{"compound": "Heusler LiAg2In", "space_group": "Fm-3m", "method": "WC", "min. optical phonon freq. at Γ (imag. as negative) [cm⁻¹]": 92.44}
{"compound": "LaAu2Si2", "space_group": "I4/mmm, no. 139", "system": "lattice parameters set to LaCu2Si2 values", "method": "PBE", "min. optical phonon freq. at Γ (imag. as negative) [cm⁻¹]": 86.37}
{"compound": "potarite (PdHg)", "system": "+3% (001) biaxial strain", "method": "PBE", "min. optical phonon freq. at Γ (imag. as negative) [cm⁻¹]": 118.8}
{"compound": "HfSiTe", "system": "two-dimensional (2D) nanosheet, +1% in-plane biaxial strain", "method": "PBEsol", "min. optical phonon freq. at Γ (imag. as negative) [cm⁻¹]": 59.20}
{"compound": "Mo4S4Se3Te", "space_group": "Pm, no. 6", "method": "GFN1-xTB (tight binding)", "remark": "doubtful: it relaxed to a cell whose proportions differ from the given one's by over 8%", "min. optical phonon freq. at Γ (imag. as negative) [cm⁻¹]": 24.65}
{"compound": "ZrHf2O6", "space_group": "C222, no. 21", "method": "PBEsol", "min. optical phonon freq. at Γ (imag. as negative) [cm⁻¹]": 27.91, "average high-frequency dielectric constant": 2.739, "polarization-averaged long-wavelength refractive index": 1.655}
{"compound": "Mo2Ru2NiSi4", "space_group": "P3m1", "method": "MACE-MPA-0 (machine-learned potential)", "remark": "doubtful: it relaxed to a cell whose proportions differ from the given one's by over 8%", "min. optical phonon freq. at Γ (imag. as negative) [cm⁻¹]": -53.62}
{"compound": "PbF2", "space_group": "Fm-3m", "observed": "electronic permittivity = 2.9 (fluorite, approximate value), refractive index = 1.731 (β, high-frequency electronic limit, n infinity)", "method": "PBEsol", "min. optical phonon freq. at Γ (imag. as negative) [cm⁻¹]": 108.9, "average high-frequency dielectric constant": 3.397, "polarization-averaged long-wavelength refractive index": 1.843, "double refraction (ne − no)": 0.000}